First-principles data

[r²SCAN] CaFe4As3 (Pnma): crystal elongation from the Wulff construction = 1.24, flatness of the equilibrium crystal shape = 1.059, fraction of the Wulff shape covered by the predominant {hkl} family = 31 %, Wulff-shape surface energy Σγ_hkl A_hkl/ΣA_hkl = 0.89 J m⁻², energy of formation for a particle 5 nanometres in size = -0.277 eV atom⁻¹, ECS sphericity = 0.94
[r²SCAN] Al8Si (I4/mmm): crystal elongation from the Wulff construction = 1, flatness of the equilibrium crystal shape = 1.02, fraction of the Wulff shape covered by the predominant {hkl} family = 49 %, Wulff-shape surface energy Σγ_hkl A_hkl/ΣA_hkl = 0.95 J m⁻², energy of formation for a particle 5 nanometres in size = 0.180 eV atom⁻¹, ECS sphericity = 0.95